{"compound": "Ni7Al3", "space_group": "C2/m", "system": "(010) surface, 3.6 Å film", "method": "optPBE-vdW", "work function [eV]": 4.8}
{"compound": "Pb5SSe2Te2", "space_group": "C2/m", "method": "PBEsol", "remark": "doubtful: it relaxed to a cell whose proportions differ from the given one's by over 8%; without LO-TO splitting", "highest zone-center phonon [cm-1]": 194}
{"compound": "Al₂Ga₃PSb₄", "space_group": "#160", "system": "(112̄0) slab, 6.4 Å thick", "method": "r2SCAN", "mean distance to the nearest neighbour [Å]": 2.562, "distance between the film's outermost nuclei [Å]": 4.915, "shortest distance between two atoms [Å]": 2.320}
{"compound": "SrPdAuAsBi", "space_group": "#129", "method": "SevenNet-0 (machine-learned potential)", "volume [Å³/atom]": 25}
{"compound": "Zr2FeSi2", "space_group": "C2/m", "method": "PBEsol", "bulk modulus [GPa]": 169}
{"compound": "Zn₂Hg₃Te₅", "space_group": "#160", "system": "(112̄0) slab, 4.5 Å thick", "method": "N12", "remark": "doubtful: it includes the strain energy of another functional's geometry", "surface energy [J/m2]": 0.1}
{"compound": "Zn₂Cd₃MgTe₅S", "space_group": "#8", "method": "r2SCAN", "electron effective mass [m_e]": 0.14}
{"compound": "GaPd₆Ca₂", "space_group": "#12", "system": "In_Pd defect (11-fold site), 1/24 substitution", "method": "r2SCAN", "density of states within about 0.4 eV of the Fermi level [states/eV per atom]": 0.322}